Relaxed structures from a DFT study of these cases:
- an N dangling bond (backed by two Si and one Ga) with added F near the interface of Si3N4 on the polar faces of Al0.25Ga0.75N
- an N dangling bond (backed by two Si and one Ga) near the interface of Si3N4 on the polar faces of Al0.25Ga0.75N

They can include metastable forms and reference structures, such as a clean host or a free molecule. Learned potentials proposed many of the starting structures, and made any amorphous part.

A periodic cell (Al20FGa55H20N146Si50, charge -2), relaxed in r2SCAN:
292
Lattice="11.4786 0 0 -0.4415 11.4701 0 -0.3003 -0.2072 23.7841" pbc="T T T"
H 7.257 10.312 0.012
N 10.196 1.201 0.466
N 0.041 6.63 0.536
N 9.173 4.409 0.674
N 6.988 1.976 0.769
N 3.828 2.714 0.831
N 0.748 3.521 0.831
N 6.09 5.025 0.766
N 2.123 8.894 0.824
N 10.56 9.677 0.805
N 4.301 11.078 0.774
N 1.633 0.412 0.926
N 3.101 5.802 0.928
N 8.3 7.368 0.908
N 5.241 8.039 0.898
N 7.464 10.42 0.995
Ga 8.739 2.495 1.235
Al 0.404 1.675 1.344
Ga 10.138 7.854 1.325
Al 9.246 10.965 1.301
Ga 6.533 0.275 1.42
Ga 3.355 0.89 1.43
Ga 5.687 3.184 1.39
Ga 10.949 4.87 1.394
Ga 7.835 5.57 1.441
Al 4.761 6.265 1.444
Ga 1.79 7.044 1.367
Al 0.837 10.183 1.399
Ga 2.577 4.096 1.451
Ga 6.984 8.629 1.534
Ga 3.898 9.327 1.485
N 8.786 2.504 3.238
N 9.224 10.926 3.216
N 0.356 1.742 3.256
N 5.661 3.309 3.344
N 10.961 4.835 3.3
N 10.099 7.833 3.279
N 0.858 10.063 3.305
N 6.524 0.196 3.362
N 3.487 0.942 3.371
N 2.574 4.047 3.392
N 7.823 5.538 3.357
N 4.822 6.319 3.36
N 1.734 7.101 3.357
N 6.944 8.603 3.438
N 3.893 9.309 3.406
Ga 1.681 0.43 3.918
Ga 10.093 1.23 3.934
Ga 6.995 2.002 3.933
Ga 9.199 4.274 3.947
Al 3.039 5.818 3.925
Ga 10.545 9.639 3.926
Ga 3.9 2.742 3.983
Ga 0.802 3.505 3.96
Al 6.086 5.044 3.967
Ga -0.036 6.598 3.986
Ga 8.329 7.332 3.975
Al 5.213 8.069 4.008
Al 2.133 8.844 3.991
Ga 7.453 10.423 3.968
Ga 4.34 11.131 4.033
N 6.108 5.023 5.843
N 2.997 5.826 5.836
N 1.692 0.435 5.878
N 10.088 1.208 5.876
N 6.984 1.939 5.894
N 3.894 2.729 5.915
N 0.77 3.523 5.902
N 9.248 4.281 5.885
N -0.036 6.541 5.924
N 8.33 7.342 5.901
N 5.188 8.117 5.879
N 2.16 8.832 5.884
N 10.533 9.634 5.87
N 7.419 10.438 5.912
N 4.366 11.108 5.976
Al 6.543 0.194 6.537
Ga 8.76 2.483 6.52
Ga 5.667 3.243 6.537
Ga 2.565 4.03 6.524
Al 10.978 4.783 6.52
Ga 7.874 5.538 6.505
Ga 4.778 6.303 6.513
Al 1.715 7.074 6.495
Ga 10.108 7.855 6.537
Ga 6.973 8.625 6.512
Al 3.886 9.343 6.532
Ga 9.209 10.898 6.549
Ga 3.449 0.944 6.566
Ga 0.378 1.712 6.553
Ga 0.829 10.12 6.561
N 6.529 0.192 8.432
N 8.755 2.482 8.449
N 10.986 4.765 8.394
N 7.832 5.53 8.428
N 4.847 6.297 8.448
N 1.717 7.063 8.366
N 6.941 8.606 8.445
N 3.911 9.299 8.414
N 3.418 0.973 8.515
N 0.408 1.654 8.496
N 5.63 3.263 8.482
N 2.609 3.976 8.461
N 10.094 7.889 8.46
N 0.844 10.153 8.521
N 9.206 10.89 8.49
Ga 8.312 7.335 9.035
Al 5.219 8.066 9.038
Ga 10.082 1.213 9.121
Ga 6.98 1.977 9.103
Al 3.894 2.733 9.107
Ga 0.826 3.481 9.131
Ga 9.213 4.294 9.065
Al 6.114 5.012 9.06
Ga 3.034 5.791 9.075
Ga -0.051 6.57 9.054
Ga 7.423 10.387 9.097
Ga 4.3 11.102 9.081
Al 1.711 0.421 9.168
Ga 2.14 8.802 9.152
Ga 10.553 9.661 9.208
N 6.142 4.974 10.945
N -0.069 6.635 10.935
N 8.32 7.363 10.935
N 5.211 8.073 10.917
N 3.917 2.719 10.991
N 9.19 4.287 10.965
N 3.047 5.823 10.97
N 7.421 10.394 11.049
N 4.253 11.01 11.015
N 1.687 0.404 11.08
N 10.047 1.266 11.058
N 7.033 1.951 11.059
N 0.801 3.386 11.052
N 2.162 8.729 11.104
N 10.546 9.734 11.211
Ga 6.452 0.145 11.6
Al 0.348 1.663 11.635
Al 8.778 2.572 11.601
Ga 5.668 3.206 11.634
Ga 7.87 5.594 11.619
Ga 4.801 6.247 11.557
Ga 10.087 7.869 11.633
Ga 6.971 8.582 11.577
Al 3.9 9.22 11.613
Ga 3.464 0.943 11.716
Ga 11.001 4.827 11.683
Ga 2.6 4.042 11.78
Al 1.631 6.91 11.775
Ga 9.124 11.002 11.772
Ga 0.947 10.068 11.871
F 1.309 5.264 12.561
H 0.227 1.479 13.218
H 3.725 1.118 13.289
N 6.101 0.017 13.437
N 8.852 2.966 13.403
N 10.602 5.258 13.498
N 7.926 5.775 13.55
N 4.977 6.117 13.467
N 9.918 7.878 13.524
N 6.934 8.321 13.47
N 1.268 7.335 13.621
N 4.03 8.701 13.569
N 5.649 3.129 13.736
N 3.101 4.131 13.675
N 9.013 0.006 13.809
N 1.634 9.954 13.811
H 6.643 3.335 13.905
H 4.253 9.642 13.936
Si 9.102 4.617 13.959
Si 8.339 7.416 14.007
Si 5.453 7.627 14.049
Si -0.31 6.789 14.113
H 0.404 2.824 14.209
Si 4.631 4.629 14.229
Si 2.333 8.416 14.335
H 9.323 10.996 14.358
Si 5.622 1.352 14.464
Si 6.96 11.179 14.499
Si 8.818 1.748 14.577
N 0.579 3.417 15.023
Si 2.197 3.911 15.092
Si 0.901 10.669 15.1
N 7.258 1.365 15.193
N 1.538 0.858 15.399
N 10.673 10.709 15.516
N 9.116 4.31 15.641
N 10.095 1.885 15.749
N 8.43 7.848 15.734
N 4.663 0.472 15.791
N 3.391 2.755 15.766
N 5.656 7.67 15.767
N 6.584 10.18 15.812
N -0.413 6.802 15.892
Si 10.614 3.529 15.963
N 4.763 4.84 15.975
N 2.788 8.097 16.032
Si -0.09 0.88 16.116
Si 3.035 1.197 16.167
H 8.978 5.116 16.234
N 1.979 5.28 16.24
Si 7.013 8.586 16.303
Si 9.788 7.593 16.746
Si 4.348 7.957 16.762
N 1.269 10.067 16.754
Si 5.266 10.875 16.787
H 6.431 2.064 16.938
Si 4.564 3.358 16.864
Si 3.466 5.401 17.048
Si 0.508 5.774 16.977
Si -0.389 10.239 17.127
N 11.068 4.239 17.446
Si 2.492 9.204 17.448
N 4.239 9.601 17.42
N 5.719 2.373 17.609
H 6.789 6.068 17.718
N 2.608 1.349 17.822
N 10.287 8.948 17.782
N -0.162 0.35 17.853
N 6.863 0.127 18.049
N 9.38 6.463 17.963
N 4.053 6.715 17.96
N 7.071 8.77 18.023
N 3.512 4.026 18.082
H 2.007 0.633 18.201
H 8.791 2.151 18.396
N 0.604 6.761 18.444
Si 7.917 6.01 18.66
Si 7.374 10.362 18.74
Si 2.672 2.75 18.794
Si 10.06 3.908 18.872
Si 5.939 1.283 19.019
N 9.626 2.226 18.976
N 8.345 4.444 19.198
Si 10.564 6.526 19.218
N 2.1 8.868 19.195
Si 10.351 0.707 19.26
N 8.976 10.686 19.37
Si 10.114 9.314 19.484
Si 6.493 8.133 19.58
Si 4.263 6.289 19.671
N 4.983 -0.042 19.827
N 1.286 3.041 19.816
Si 1.6 7.283 19.785
N 10.918 4.988 19.927
N 3.782 2.331 20.017
N 5.423 4.92 20.036
N 2.557 5.875 20.138
N 7.493 6.877 20.122
N 4.887 7.934 20.139
N 6.39 2.489 20.249
N 9.906 7.79 20.174
N 6.637 9.763 20.183
Si 7.107 4.056 20.293
N 2.139 0.329 20.38
Si 1.712 10.075 20.439
Si 1.112 4.667 20.456
N -0.032 9.904 20.459
Si 4.888 3.387 20.619
Si 3.771 0.761 20.655
Si 4.779 9.749 20.659
Si 1.122 1.612 20.899
N 10.979 0.956 20.99
H -0.394 10.721 20.965
Si 8.698 7.394 21.32
N 0.704 7.384 21.425
H 0.157 8.245 21.38
N 3.136 9.885 21.537
Si 7.261 10.106 21.774
N 8.361 0.297 22.014
N 7.348 4.331 22.038
N 0.768 4.838 22.177
N 9.545 6.043 22.218
N 8.213 8.764 22.185
N 4.069 0.949 22.338
N 4.507 3.659 22.28
N 5.53 10.157 22.269
H 7.56 0.84 22.358
Si 9.805 1.268 22.361
N 1.663 2.307 22.392
N 10.104 3.047 22.378
H 5.476 6.153 22.405
Si -0.164 6.252 22.496
Si 8.957 4.417 22.684
Si 5.766 4.759 22.796
Si 4.046 10.834 22.809
Si 3.419 2.421 22.893
Si 0.367 3.359 22.891
H 1.899 8.664 23.587
H 10.2 9.444 23.566
H 7.944 7.318 23.681
H 4.97 7.889 23.661

A periodic cell (Al20FGa55H20N146Si50), relaxed in r2SCAN:
292
Lattice="11.4786 0 0 -0.4415 11.4701 0 -0.3003 -0.2072 23.7841" pbc="T T T"
H 7.258 10.312 0.016
N 10.194 1.201 0.47
N 0.039 6.63 0.542
N 9.171 4.409 0.681
N 6.986 1.979 0.779
N 3.828 2.714 0.835
N 0.746 3.52 0.838
N 6.086 5.026 0.771
N 2.122 8.896 0.833
N 10.558 9.678 0.812
N 4.301 11.078 0.776
N 1.632 0.414 0.939
N 3.098 5.803 0.945
N 8.298 7.368 0.917
N 5.239 8.04 0.905
N 7.462 10.421 0.999
Ga 8.738 2.496 1.235
Al 0.401 1.676 1.348
Ga 10.135 7.856 1.325
Al 9.244 10.966 1.302
Ga 6.532 0.277 1.42
Ga 3.355 0.892 1.431
Ga 5.684 3.187 1.394
Ga 10.948 4.871 1.398
Ga 7.831 5.57 1.445
Al 4.76 6.268 1.447
Ga 1.788 7.047 1.37
Al 0.835 10.185 1.403
Ga 2.575 4.095 1.454
Ga 6.982 8.63 1.537
Ga 3.897 9.329 1.489
N 8.784 2.51 3.246
N 9.222 10.932 3.222
N 0.353 1.749 3.264
N 10.96 4.841 3.31
N 10.097 7.838 3.286
N 0.856 10.07 3.314
N 6.522 0.201 3.367
N 3.487 0.949 3.377
N 5.657 3.316 3.352
N 2.571 4.051 3.401
N 7.819 5.542 3.367
N 4.82 6.325 3.368
N 1.731 7.108 3.367
N 6.942 8.608 3.446
N 3.892 9.315 3.415
Ga 1.68 0.439 3.91
Ga 10.091 1.235 3.93
Ga 6.992 2.008 3.925
Ga 9.196 4.28 3.945
Al 3.038 5.824 3.917
Ga 10.542 9.645 3.921
Ga 3.898 2.747 3.981
Ga 0.8 3.512 3.959
Al 6.081 5.051 3.97
Ga -0.037 6.605 3.985
Ga 8.327 7.339 3.97
Al 5.211 8.073 4.01
Al 2.132 8.851 3.99
Ga 7.45 10.429 3.962
Ga 4.339 11.138 4.029
N 2.994 5.837 5.842
N 1.69 0.45 5.882
N 10.089 1.217 5.882
N 6.98 1.948 5.897
N 3.891 2.741 5.923
N 0.769 3.535 5.915
N 9.244 4.291 5.896
N 6.098 5.034 5.855
N -0.036 6.552 5.937
N 8.329 7.353 5.907
N 5.186 8.121 5.89
N 2.159 8.845 5.892
N 10.531 9.645 5.873
N 7.416 10.447 5.916
N 4.363 11.12 5.981
Al 6.541 0.204 6.527
Ga 0.378 1.724 6.543
Ga 8.754 2.486 6.502
Ga 5.663 3.25 6.531
Ga 2.567 4.044 6.511
Al 10.975 4.795 6.512
Ga 7.864 5.55 6.488
Ga 4.767 6.311 6.516
Al 1.718 7.087 6.484
Ga 10.106 7.868 6.522
Ga 6.97 8.635 6.501
Al 3.888 9.357 6.52
Ga 0.827 10.137 6.543
Ga 9.205 10.907 6.536
Ga 3.447 0.955 6.558
N 6.53 0.202 8.432
N 8.749 2.482 8.444
N 10.979 4.784 8.408
N 7.815 5.545 8.425
N 1.726 7.085 8.374
N 6.939 8.613 8.446
N 3.917 9.317 8.41
N 3.416 0.991 8.522
N 0.41 1.679 8.509
N 5.626 3.272 8.491
N 2.612 3.997 8.469
N 4.819 6.303 8.477
N 10.098 7.905 8.464
N 0.843 10.18 8.517
N 9.205 10.903 8.488
Ga 9.18 4.292 9
Ga -0.042 6.602 9.004
Ga 8.31 7.349 9.01
Al 5.215 8.077 9.029
Ga 10.083 1.222 9.105
Ga 6.973 1.983 9.091
Al 3.891 2.746 9.102
Ga 0.841 3.496 9.093
Al 6.099 5.021 9.05
Ga 3.013 5.799 9.094
Ga 2.15 8.846 9.11
Ga 7.422 10.395 9.082
Ga 4.302 11.123 9.062
Al 1.712 0.443 9.165
Ga 10.555 9.686 9.183
N 9.164 4.286 10.926
N 6.125 4.988 10.947
N -0.023 6.642 10.931
N 8.342 7.366 10.922
N 5.204 8.069 10.916
N 3.891 2.756 11.003
N 2.953 5.825 11.048
N 7.426 10.393 11.045
N 4.255 11.034 11.003
N 1.681 0.447 11.095
N 10.062 1.281 11.053
N 7.03 1.963 11.064
N 0.803 3.483 11.06
N 2.174 8.792 11.077
N 10.556 9.747 11.2
Ga 10.934 4.858 11.406
Ga 6.458 0.147 11.589
Al 0.347 1.713 11.644
Al 8.776 2.557 11.576
Ga 5.659 3.215 11.633
Ga 7.86 5.605 11.576
Ga 4.775 6.253 11.563
Ga 10.093 7.899 11.595
Ga 6.976 8.579 11.562
Al 3.923 9.252 11.605
Ga 3.472 0.958 11.71
Al 1.66 7.06 11.677
Ga 2.578 4.041 11.796
Ga 9.126 11.011 11.759
Ga 0.942 10.109 11.867
H 0.243 1.569 13.229
H 3.749 1.115 13.29
N 6.083 -0.025 13.418
N 8.941 2.92 13.389
F 0.513 4.567 13.408
N 10.687 5.321 13.391
N 6.968 8.252 13.448
N 8.139 5.766 13.491
N 5.009 6.077 13.461
N 9.979 7.872 13.499
N 1.375 7.162 13.55
N 4.056 8.669 13.554
N 5.576 3.122 13.724
N 2.953 4.213 13.684
N 9.017 -0.027 13.803
N 1.579 9.818 13.806
H 6.55 3.361 13.941
H 4.268 9.604 13.944
Si 9.132 4.511 13.972
Si 8.395 7.426 14.016
Si -0.225 6.921 14.142
Si 5.48 7.591 14.05
Si 4.549 4.622 14.225
Si 2.385 8.338 14.316
Si 5.59 1.319 14.44
H 0.44 2.615 14.427
H 9.325 10.962 14.363
Si 6.948 11.164 14.482
Si 8.828 1.688 14.573
N 7.243 1.367 15.131
Si 0.906 10.585 15.108
Si 2.168 3.855 15.168
N 0.592 3.175 15.273
N 1.59 0.767 15.357
N 10.682 10.691 15.513
N 9.181 4.306 15.635
N 3.406 2.724 15.732
N 8.458 7.856 15.72
N 4.67 0.444 15.777
N 10.04 1.807 15.794
N 5.682 7.645 15.761
N 6.586 10.166 15.793
N -0.393 6.808 15.878
N 4.712 4.836 15.954
N 2.804 8.041 16.005
Si -0.045 0.875 16.101
Si 10.58 3.423 16.094
Si 3.053 1.16 16.154
H 9.044 5.126 16.212
N 1.939 5.243 16.259
Si 7.027 8.581 16.304
Si 9.797 7.604 16.765
Si 4.363 7.925 16.753
N 1.263 9.999 16.752
Si 5.271 10.854 16.786
H 6.429 2.055 16.925
Si 4.556 3.348 16.858
Si 0.485 5.748 17.014
Si 3.438 5.391 17.058
Si -0.388 10.239 17.136
N 4.238 9.57 17.392
N 11.029 4.241 17.503
Si 2.496 9.161 17.457
N 5.715 2.367 17.591
H 6.803 6.052 17.708
N -0.132 0.354 17.849
N 2.604 1.343 17.798
N 10.285 8.948 17.786
N 6.855 0.118 18.034
N 9.388 6.457 17.956
N 4.046 6.701 17.957
N 7.082 8.767 18.015
N 3.498 4.005 18.065
H 2.027 0.616 18.194
N 0.599 6.756 18.446
H 8.739 2.156 18.515
Si 7.922 6.005 18.662
Si 7.378 10.363 18.738
Si 2.668 2.731 18.795
Si 10.05 3.904 18.939
Si 5.927 1.279 19.015
N 9.634 2.222 18.993
N 8.348 4.443 19.214
Si 10.564 6.525 19.235
N 2.106 8.851 19.198
Si 10.367 0.703 19.264
N 8.983 10.689 19.356
Si 10.113 9.312 19.495
Si 6.499 8.132 19.581
Si 4.268 6.284 19.68
N 4.981 -0.054 19.816
N 1.289 3.034 19.82
Si 1.6 7.274 19.8
N 3.799 2.312 19.994
N 5.42 4.911 20.027
N 10.924 4.997 19.957
N 2.559 5.865 20.135
N 7.495 6.873 20.117
N 4.89 7.931 20.129
N 6.394 2.485 20.239
N 9.899 7.789 20.176
N 6.644 9.761 20.177
Si 7.102 4.055 20.305
N 2.142 0.324 20.37
Si 1.717 10.07 20.438
Si 1.124 4.66 20.475
N -0.028 9.899 20.455
Si 4.887 3.377 20.617
Si 3.774 0.749 20.655
Si 4.781 9.744 20.66
Si 1.125 1.603 20.908
N 10.986 0.945 20.995
H -0.387 10.716 20.966
Si 8.696 7.389 21.33
N 0.703 7.377 21.424
H 0.162 8.241 21.383
N 3.138 9.883 21.533
Si 7.261 10.104 21.776
N 8.363 0.294 22.011
N 7.343 4.329 22.043
N 0.777 4.834 22.192
N 9.543 6.04 22.223
N 8.21 8.761 22.186
H 7.559 0.84 22.344
N 4.071 0.946 22.335
N 4.503 3.654 22.274
N 5.531 10.154 22.264
Si 9.805 1.264 22.366
N 1.665 2.301 22.396
N 10.104 3.044 22.378
H 5.466 6.148 22.402
Si -0.165 6.246 22.503
Si 8.954 4.413 22.691
Si 5.759 4.757 22.802
Si 4.048 10.831 22.811
Si 3.419 2.417 22.898
Si 0.368 3.354 22.898
H 1.898 8.667 23.595
H 10.201 9.446 23.572
H 7.94 7.316 23.69
H 4.968 7.89 23.668

A periodic cell (Al20FGa55H20N146Si50, charge +1, net moment 1 μB), relaxed in r2SCAN:
292
Lattice="11.4786 0 0 -0.4415 11.4701 0 -0.3003 -0.2072 23.7841" pbc="T T T"
H 7.263 10.298 0.019
N 10.193 1.201 0.469
N 0.039 6.63 0.544
N 9.17 4.409 0.683
N 6.985 1.978 0.778
N 3.828 2.714 0.837
N 0.746 3.52 0.84
N 6.084 5.025 0.774
N 2.123 8.894 0.835
N 10.558 9.677 0.814
N 4.298 11.08 0.775
N 1.632 0.414 0.937
N 3.098 5.802 0.945
N 8.298 7.366 0.922
N 5.239 8.039 0.909
N 7.462 10.418 1.002
Ga 8.736 2.495 1.238
Al 0.401 1.675 1.35
Ga 10.135 7.855 1.329
Al 9.244 10.963 1.303
Ga 6.533 0.275 1.42
Ga 3.354 0.891 1.435
Ga 5.684 3.184 1.399
Ga 10.948 4.87 1.402
Ga 1.789 7.046 1.373
Al 0.836 10.184 1.404
Ga 2.575 4.095 1.458
Ga 7.83 5.569 1.45
Al 4.758 6.267 1.452
Ga 6.981 8.628 1.543
Ga 3.897 9.328 1.491
N 8.784 2.507 3.248
N 9.222 10.928 3.223
N 0.354 1.746 3.266
N 10.96 4.837 3.313
N 10.098 7.834 3.289
N 0.857 10.067 3.316
N 6.523 0.198 3.368
N 3.487 0.946 3.381
N 5.658 3.312 3.356
N 2.572 4.047 3.405
N 7.819 5.538 3.371
N 4.82 6.321 3.373
N 1.732 7.104 3.37
N 3.893 9.312 3.417
N 6.943 8.604 3.451
Ga 1.68 0.434 3.909
Ga 10.092 1.231 3.929
Ga 6.992 2.004 3.926
Ga 9.197 4.276 3.946
Al 3.038 5.821 3.92
Ga 10.543 9.642 3.92
Ga 3.899 2.743 3.983
Ga 0.8 3.508 3.96
Al 6.081 5.047 3.973
Ga -0.036 6.602 3.986
Ga 8.328 7.334 3.972
Al 5.211 8.069 4.012
Al 2.133 8.847 3.99
Ga 7.451 10.425 3.962
Ga 4.34 11.134 4.028
N 2.995 5.83 5.848
N 1.692 0.443 5.883
N 10.09 1.211 5.883
N 6.981 1.942 5.9
N 3.893 2.735 5.928
N 0.771 3.529 5.919
N 9.245 4.285 5.899
N 6.099 5.028 5.861
N -0.034 6.546 5.941
N 8.331 7.346 5.91
N 5.186 8.113 5.895
N 2.161 8.837 5.895
N 10.533 9.639 5.875
N 7.417 10.44 5.918
N 4.365 11.114 5.984
Al 6.543 0.197 6.525
Ga 0.379 1.715 6.537
Ga 8.757 2.479 6.499
Ga 5.666 3.243 6.53
Ga 2.569 4.037 6.508
Al 10.976 4.789 6.509
Ga 7.867 5.544 6.487
Ga 4.768 6.304 6.516
Al 1.72 7.081 6.484
Ga 10.108 7.862 6.519
Ga 6.972 8.629 6.498
Al 3.889 9.35 6.519
Ga 0.828 10.13 6.539
Ga 9.206 10.901 6.531
Ga 3.449 0.947 6.553
N 6.533 0.194 8.434
N 8.752 2.474 8.445
N 10.981 4.776 8.41
N 7.818 5.537 8.428
N 1.73 7.075 8.381
N 6.94 8.603 8.448
N 3.919 9.308 8.413
N 3.419 0.982 8.524
N 0.411 1.668 8.508
N 5.63 3.264 8.498
N 2.614 3.987 8.475
N 4.819 6.293 8.486
N 10.101 7.896 8.466
N 0.846 10.171 8.518
N 9.208 10.894 8.487
Ga 9.183 4.284 8.995
Al 6.103 5.014 9.048
Ga -0.04 6.595 9.001
Ga 8.313 7.341 9.005
Al 5.218 8.069 9.025
Ga 10.085 1.212 9.099
Ga 6.979 1.974 9.083
Al 3.896 2.734 9.09
Ga 0.838 3.484 9.076
Ga 3.014 5.789 9.09
Ga 2.151 8.839 9.105
Ga 7.426 10.385 9.073
Ga 4.305 11.113 9.054
Al 1.714 0.433 9.159
Ga 10.557 9.677 9.175
N 9.171 4.277 10.927
N -0.019 6.632 10.935
N 8.346 7.358 10.921
N 5.205 8.057 10.919
N 3.899 2.74 11.006
N 6.13 4.983 10.955
N 7.431 10.381 11.04
N 4.26 11.023 11
N 1.686 0.438 11.096
N 10.066 1.271 11.051
N 7.034 1.954 11.066
N 0.805 3.468 11.051
N 2.955 5.805 11.069
N 2.176 8.78 11.079
N 10.56 9.737 11.197
Ga 10.939 4.849 11.399
Ga 6.465 0.134 11.575
Al 0.347 1.701 11.639
Al 8.783 2.548 11.572
Ga 5.671 3.208 11.613
Ga 7.873 5.598 11.57
Ga 4.782 6.247 11.556
Ga 10.096 7.891 11.591
Ga 6.98 8.569 11.555
Al 3.924 9.243 11.598
Ga 3.478 0.935 11.702
Ga 2.58 4.008 11.734
Al 1.658 7.054 11.68
Ga 9.132 10.998 11.746
Ga 0.941 10.099 11.857
H 0.251 1.593 13.228
H 3.77 1.118 13.285
N 6.097 -0.041 13.408
N 8.946 2.914 13.388
F 0.556 4.585 13.372
N 10.7 5.32 13.397
N 6.966 8.24 13.445
N 8.148 5.76 13.49
N 4.984 6.078 13.471
N 9.982 7.868 13.499
N 1.388 7.15 13.562
N 4.055 8.67 13.555
N 5.585 3.119 13.745
N 2.986 4.172 13.728
N 9.028 -0.036 13.8
N 1.573 9.816 13.808
H 6.569 3.347 13.936
H 4.271 9.607 13.936
Si 9.139 4.502 13.973
Si 8.398 7.423 14.018
Si -0.224 6.923 14.147
Si 5.475 7.603 14.053
Si 4.615 4.623 14.259
Si 2.386 8.344 14.322
Si 5.619 1.302 14.418
H 0.42 2.65 14.416
H 9.335 10.95 14.357
Si 6.962 11.149 14.473
Si 8.837 1.678 14.566
N 7.252 1.356 15.121
Si 0.898 10.588 15.105
Si 2.098 3.916 15.219
N 1.57 0.781 15.344
N 0.553 3.223 15.257
N 10.677 10.684 15.521
N 9.157 4.304 15.64
N 3.341 2.787 15.738
N 8.454 7.86 15.72
N 4.664 0.487 15.754
N 10.037 1.81 15.798
N 5.678 7.648 15.762
N 6.578 10.167 15.789
N -0.4 6.818 15.882
N 4.735 4.846 15.973
N 2.803 8.046 16.011
Si -0.069 0.861 16.108
Si 3.042 1.168 16.116
Si 10.554 3.432 16.109
H 9.013 5.129 16.209
N 1.934 5.287 16.272
Si 7.024 8.584 16.308
N 1.268 10.016 16.748
Si 9.789 7.612 16.772
Si 4.364 7.946 16.756
Si 5.273 10.875 16.781
H 6.434 2.068 16.925
Si 4.573 3.372 16.873
Si 0.462 5.772 17.031
Si 3.441 5.42 17.07
Si -0.381 10.237 17.146
N 4.232 9.595 17.376
N 11.026 4.254 17.505
Si 2.494 9.174 17.461
N 5.708 2.368 17.582
H 6.805 6.057 17.707
N 2.606 1.37 17.765
N 10.285 8.952 17.792
N -0.123 0.358 17.852
N 6.849 0.131 18.028
N 3.486 4.009 18.045
N 9.387 6.464 17.962
N 4.055 6.719 17.963
N 7.076 8.775 18.016
H 1.949 0.674 18.101
N 0.592 6.77 18.454
H 8.724 2.166 18.55
Si 7.92 6.011 18.667
Si 7.373 10.373 18.738
Si 2.665 2.734 18.8
Si 10.047 3.913 18.947
Si 5.918 1.282 19.025
N 9.641 2.23 18.984
N 8.348 4.449 19.216
Si 10.558 6.535 19.25
N 2.106 8.86 19.193
Si 10.366 0.71 19.27
N 8.98 10.699 19.35
Si 10.107 9.321 19.502
Si 6.5 8.142 19.587
Si 4.272 6.298 19.694
N 4.98 -0.052 19.811
N 1.294 3.042 19.819
Si 1.598 7.284 19.806
N 3.819 2.31 19.968
N 5.414 4.914 20.016
N 10.925 5.004 19.96
N 2.56 5.872 20.126
N 7.491 6.877 20.119
N 4.89 7.942 20.133
N 6.399 2.491 20.233
N 9.891 7.799 20.184
N 6.643 9.772 20.177
N 2.14 0.339 20.347
Si 7.105 4.061 20.31
Si 1.714 10.082 20.431
Si 1.123 4.668 20.481
N -0.028 9.907 20.452
Si 4.89 3.381 20.619
Si 3.772 0.75 20.652
Si 4.778 9.752 20.664
Si 1.123 1.607 20.91
N 10.985 0.95 20.994
H -0.388 10.721 20.969
Si 8.69 7.394 21.34
N 0.701 7.38 21.422
H 0.163 8.247 21.385
N 3.132 9.897 21.526
Si 7.256 10.115 21.78
N 8.36 0.303 22.009
N 7.339 4.334 22.044
N 0.777 4.838 22.194
N 9.541 6.044 22.224
N 8.201 8.768 22.187
N 4.067 0.954 22.328
N 4.499 3.657 22.27
N 5.524 10.163 22.262
H 7.558 0.847 22.353
Si 9.802 1.268 22.375
N 1.664 2.306 22.392
N 10.104 3.048 22.377
H 5.461 6.146 22.401
Si -0.166 6.25 22.51
Si 8.952 4.416 22.696
Si 5.756 4.758 22.809
Si 4.043 10.839 22.814
Si 3.416 2.42 22.903
Si 0.366 3.358 22.902
H 1.899 8.664 23.597
H 10.203 9.445 23.574
H 7.937 7.311 23.695
H 4.969 7.887 23.672
